DFT results

When the (110) surface of fluorite-type Al2Pt (8.4 Å thick film) is calculated with rSCAN, the density of states within about 0.2 eV of the Fermi level is 0.378 states/eV per atom.
When the (10-10) surface of trigonal Mo2W [P-3m1] (11.5 Å thick film) is calculated with DFT-LDA, the density of states within about 0.2 eV of the Fermi level is 0.691 states/eV per atom.
We ran PW91 on the (001) surface of WGeSi [Cmcm] (4.6 Å film) and found that its density of states within about 0.2 eV of the Fermi level is 0.883 states/eV per atom.
When a thin film exposing the (11-20) face of AsP (approximately 9 Å thick, with Si on the outermost As sites) is calculated with GGA-PBEsol, the density of states within about 0.2 eV of the Fermi level is 0.530 states/eV per atom.
We ran r²SCAN+rVV10 on the (001) surface of orthorhombic ordered Zr0.5Ti0.5N [Pmmn] (12.4 Å thick film) and found that its density of states within about 0.2 eV of the Fermi level is 0.493 states/eV per atom.
When the (010) surface of pyrite-type PdSe2 (12.5 Å thick film) is calculated with GGA-PBEsol, the density of states within about 0.2 eV of the Fermi level is 0.459 states/eV per atom.
When the (100) surface of monoclinic As2Mo [C2/m] (4.0 Å thick film) is calculated with r2SCAN meta-GGA, the density of states within about 0.2 eV of the Fermi level is 0.629 states/eV per atom.
When the (100) surface of NbW2 [Fmmm] (6.4 Å film) is calculated with r2SCAN meta-GGA, the density of states within about 0.2 eV of the Fermi level is 1.107 states/eV per atom.
We ran GGA-PBE on the (110) surface of Mo (4.4 Å thick film) and found that its density of states within about 0.2 eV of the Fermi level is 0.976 states/eV per atom.
We ran GGA-PBE on a (111) film of Ir2P (about 10 Å thick, with Rh for the outermost Ir) and found that its density of states within about 0.2 eV of the Fermi level is 0.358 states/eV per atom.
When 1H-AlCaSi is calculated with GGA-PBEsol, the density of states within about 0.2 eV of the Fermi level is 0.352 states/eV per atom and the mean Fermi velocity is 6.528 10⁵ m/s.
When orthorhombic As [Cmce] is calculated with r2SCAN meta-GGA, the density of states within about 0.2 eV of the Fermi level is 0.052 states/eV per atom.
When the (110) surface of fluorite-type AuGa2 (4.4 Å thick film) is calculated with GGA-PBE (remark: doubtful), the density of states within about 0.2 eV of the Fermi level is 0.479 states/eV per atom.
We ran GGA-PBE on the (10-10) surface of hexagonal CuSbTi [P6_3/mmc] (7.8 Å thick film) and found that its density of states within about 0.2 eV of the Fermi level is 0.911 states/eV per atom.
We ran GGA-PBEsol on the (0001) surface of hexagonal AgLi3 [P6_3/mmc] (7.0 Å thick film) and found that its density of states within about 0.2 eV of the Fermi level is 0.538 states/eV per atom.
We ran revPBE on tetragonal ordered W0.25Mo0.75 [P4/mmm] and found that its density of states within about 0.2 eV of the Fermi level is 0.519 states/eV per atom and its mean Fermi velocity is 4.711 10⁵ m/s.
We ran GGA-PBE on the (100) surface of orthorhombic INi2P [Pmn2_1] (5.2 Å thick film) and found that its density of states within about 0.2 eV of the Fermi level is 0.770 states/eV per atom.
We ran GGA-PBE on cubic Te [Pm-3m] and found that its density of states within about 0.2 eV of the Fermi level is 0.581 states/eV per atom and its mean Fermi velocity is 15.46 10⁵ m/s.
When the (110) surface of L10 CoPt [P4/mmm] (11.4 Å film) is calculated with GGA-PBE, the density of states within about 0.2 eV of the Fermi level is 1.284 states/eV per atom, the spin polarisation near the Fermi level is -75.82 % and the largest spin moment on one atom is 2.053 μB.
We ran r2SCAN meta-GGA on simple cubic Ge [Pm-3m] and found that its density of states within about 0.2 eV of the Fermi level is 0.437 states/eV per atom and its mean Fermi velocity is 14.54 10⁵ m/s.
When the (010) surface of orthorhombic ordered TaAs0.5P0.5 [Imm2] (6.8 Å thick film) is calculated with GGA-PBE, the density of states within about 0.2 eV of the Fermi level is 0.501 states/eV per atom.
When the (010) surface of orthorhombic GaLi2 [Cmcm] (9.4 Å thick film) is calculated with PBEsol+D3(BJ) (remark: doubtful), the density of states within about 0.2 eV of the Fermi level is 0.428 states/eV per atom.
When the (110) surface of tetragonal Cu4Zn [I4/m] (8.2 Å thick film) is calculated with rSCAN, the density of states within about 0.2 eV of the Fermi level is 0.309 states/eV per atom.
We ran DFT-LDA on the (010) surface of orthorhombic Sb2Te3 [Immm] (9.4 Å thick film) (remark: doubtful) and found that its density of states within about 0.2 eV of the Fermi level is 0.462 states/eV per atom.
When the (010) surface of orthorhombic ordered W0.5Mo0.5 [Cmmm] (8.9 Å thick film) is calculated with GGA-PBEsol, the density of states within about 0.2 eV of the Fermi level is 0.772 states/eV per atom.
When the (10-10) surface of trigonal Fe2Ni [P-3m1] (13.5 Å thick film) is calculated with PW91, the density of states within about 0.2 eV of the Fermi level is 1.081 states/eV per atom, the spin polarisation near the Fermi level is -44.24 % and the largest spin moment on one atom is 2.898 μB.
When the (001) surface of tetragonal Al3Ru2 [I4/mmm] (14.2 Å thick film) is calculated with DFT-LDA (remark: doubtful), the density of states within about 0.2 eV of the Fermi level is 0.205 states/eV per atom.
When a sheet of NbSe2 [R-3m] (2 layers) is calculated with PBE+D3(BJ), the density of states within about 0.2 eV of the Fermi level is 0.602 states/eV per atom.
We ran GGA-PBE on the (110) surface of tetragonal CHfN2Ti2 [I4/mmm] (8.8 Å thick film) and found that its density of states within about 0.2 eV of the Fermi level is 0.298 states/eV per atom.
When a sheet of ZrSnS2Se2 [P2/m] (2 layers) is calculated with rVV10, the density of states within about 0.2 eV of the Fermi level is 0.171 states/eV per atom.
We ran GGA-PBE on the (010) surface of orthorhombic CuLiNbZr [Pmm2] (6.5 Å thick film) and found that its density of states within about 0.2 eV of the Fermi level is 1.032 states/eV per atom.
We ran GGA-PBE on tetrataenite (FeNi) and found that its density of states within about 0.2 eV of the Fermi level is 0.588 states/eV per atom, its mean Fermi velocity is 4.877 10⁵ m/s, its spin polarisation near the Fermi level is -39.30 % and its largest spin moment on one atom is 2.717 μB. In the lab, Fe0.5Ni0.5 (alloy, Fm-3m) shows an ordered moment of 2.54 μB (single crystal, for Fe, 300 K, disordered, neutron scattering).